Calculations on the (11-20) facet of CrMnTe2 [R3m, #160] (8.9 Å film) with DFT (PBE) yield a workfunction of 4.76 eV.
With DFT (PBE), we obtain for the (100) facet of AgIn [C2/m, #12] (4.9 Å film) a workfunction of 4.07 eV.
With DFT (PBEsol), we obtain for a 2D form of HfPtS2Te2 [Pm, #6] (1 layer) a workfunction of 5.30 eV.
With DFT-LDA, we obtain for a (0001)-oriented film of Ti3Pb (about 10 Å thick) (remark: doubtful: the cells may be in different spin or electronic states, so their differences needn't come from the stated change) a workfunction of 4.48 eV.
With DFT (PBEsol), we obtain for the (010) facet of TiPdSi2 [P21/m, #11] (3.5 Å film) a workfunction of 4.60 eV.
Calculations on the (100) surface of Al3In [I4/mmm] (4.2 Å film) with DFT-LDA yield a workfunction of 4.50 eV.
Calculations on the (010) facet of α-Ga (11.5 Å film) with DFT (PBEsol) yield a workfunction of 4.51 eV. When Ga (Cmce) is measured, the work function is 4.32 eV (polycrystal, photoelectric effect).
With DFT (PBE), we obtain for the (10-10) surface of MnNbC2 [P63/mmc] (12.2 Å film) (remark: doubtful) a workfunction of 4.58 eV.
Calculations on the (11-20) facet of HfWN2 [P-6m2, #187] (7.3 Å film) with DFT (PBEsol) yield a workfunction of 4.27 eV.
Calculations on the (100) facet of MnFeGe2 [P21, #4] (13.9 Å film) with DFT (PBE) yield a workfunction of 4.21 eV.
Calculations on the (001) facet of rock-salt SiC [Fm-3m, #225] (8.1 Å film) with r2SCAN meta-GGA yield a workfunction of 4.72 eV. In experiments on SiC (phase not stated), the work function is 3.5 eV (effective Richardson value, thermionic emission).
Calculations on the (110) facet of Zr2CO [P4/mmm, #123] (6.9 Å film) with DFT (PBE) yield a workfunction of 2.64 eV.
Calculations on the (110) facet of ordered W0.5Mo0.5Ge2 [Cmme, #67] (8.1 Å film) with DFT (PBEsol) yield a workfunction of 4.71 eV.
Calculations on the (010) facet of NiCu2 [Immm, #71] (3.5 Å film) with DFT (PBEsol) yield a workfunction of 4.98 eV.
With RPBE, we obtain for the (101) facet of RhPb2 [I4/mcm, #140] (11.0 Å film) a workfunction of 3.62 eV.
Calculations on the (110) surface of NiCuSe2S2 [P2/m] (5.8 Å film) with DFT (PBEsol) yield a workfunction of 5.09 eV.
With r2SCAN meta-GGA, we obtain for the (001) facet of Ta4N5 [I4/m, #87] (8.5 Å film) a workfunction of 2.98 eV.
Calculations on the (100) facet of RuIr5 [C2/m, #12] (6.6 Å film) with r2SCAN meta-GGA yield a workfunction of 5.29 eV.
Calculations on the (100) facet of ordered Zr0.5Ti0.5Si [Pmn21, #31] (3.7 Å film) with DFT (PBE) yield a workfunction of 4.01 eV.
Calculations on a sheet of CoCrS2Br2 [Pmm2] (1 layer) with rev-vdW-DF2 (remark: doubtful) yield a workfunction of 5.82 eV.
Calculations on a 2D form of BiSbTe3 [R3m, #160] (3 layers) with LDA+SOC yield a workfunction of 5.03 eV.
Calculations on the (11-20) facet of HfMoN2 [P-6m2, #187] (3.6 Å film) with DFT-LDA yield a workfunction of 3.56 eV.
With revPBE, we obtain for the (001) surface of C54 TiSi2 [Fddd] (8.6 Å film) a workfunction of 3.55 eV. When TiSi2 (Fddd) is measured, the work function is 4.1 eV.
With r2SCAN meta-GGA, we obtain for the (100) surface of γ-TiCu [P4/nmm] (9.4 Å film) a workfunction of 3.60 eV.